DFT results

| formula | case | method | remark | energy of the heaped or upright form less the flat-lying form [eV] |
|---|---|---|---|---|
| W cluster with 5 atoms on a free-standing MoS2 single layer containing V_S at one in 16 top S sites | unreacted with the surface | DFT (PBEsol) | the same calculation in r2SCAN+rVV10 missed its lab check; rests on an intact structure that is metastable against reacting with the surface; the flat form isn't level | -2.49 |
| Co_6 cluster on the clean ZrN(100) surface | unreacted with the surface | r²SCAN+rVV10 | this method missed its lab check; the flat form isn't level | -0.91 |
| cluster of 4 Pt atoms on Cu(111) | unreacted with the surface | RPBE | the same calculation in r2SCAN+rVV10 missed its lab check; a larger cell may hold a lower, longer shape; the heaped form may be barely stable, or a saddle | 0.98 |
| a 6-atom Sn cluster on hydroxylated α-Al2O3(0001), with 15.3 bridging OH per nm² | unreacted with the surface | rev-vdW-DF2 | the same calculation in r2SCAN+rVV10 missed its lab check; the flat form isn't level | -0.86 |
| cluster of 4 Bi atoms on a WSe2 monolayer | unreacted with the surface | DFT (PBEsol) | the same calculation in r2SCAN+rVV10 missed its lab check | -1.83 |
| supported Mo_5 cluster on bare β-phase Mo2N(001) | unreacted with the surface | r²SCAN+rVV10 | this method missed its lab check; the slab's magnetism may be an artefact | 0.06 |
| Au_4 cluster on the clean TiN(100) surface | unreacted with the surface | DFT (PBEsol) | the same calculation in r2SCAN+rVV10 missed its lab check; a larger cell may hold a lower, longer shape | 0.72 |
| Mg_3 on clean distorted-cubic TaN(100) | unreacted with the surface | DFT (PBEsol) | the same calculation in r2SCAN+rVV10 missed its lab check; a soft, vacancy-free slab, unlike the real crystal | 1.30 |
| a 4-atom In cluster on Mo(110) | unreacted with the surface | RPBE | the same calculation in r2SCAN+rVV10 missed its lab check; a larger cell may hold a lower, longer shape | 0.85 |
| a 3-atom Ir cluster on monolayer 1T-PtSe2 | unreacted with the surface | r²SCAN+rVV10 | this method missed its lab check; rests on an intact structure that is metastable against reacting with the surface; the flat form isn't level | -0.13 |
| Cu_5 on W(110)-(2×1)-O (0.5 ML, threefold hollow sites) | unreacted with the surface | RPBE | the same calculation in r2SCAN+rVV10 missed its lab check; a larger cell may hold a lower, longer shape; rests on an intact structure that is metastable against reacting with the surface | -0.22 |
| a 4-atom Re cluster on graphene | unreacted with the surface | DFT (PBEsol) | the same calculation in r2SCAN+rVV10 missed its lab check | -0.89 |
| a 2-atom Cu cluster on Ru(0001), with a full layer of H in fcc hollows | unreacted with the surface | RPBE | the same calculation in r2SCAN+rVV10 missed its lab check; rests on an intact structure that is metastable against reacting with the surface | 0.82 |
| supported Pt_6 cluster on bare β-phase Si3N4(0001) | unreacted with the surface | DFT (PBEsol) | the same calculation in r2SCAN+rVV10 missed its lab check; the program warned about an electronic state; the surface is metastable, as it has a lower form; the flat form isn't level | 1.08 |
| a 6-atom Mn cluster on bare GaN(10-10) | unreacted with the surface | r²SCAN+rVV10 | this method missed its lab check; a larger cell may hold a lower, longer shape; the flat form isn't level | 0.42 |
| clean m-HfO2(-111) surface with an adsorbed Al_6 cluster | unreacted with the surface | r²SCAN+rVV10 | this method missed its lab check; the flat form isn't level | -0.34 |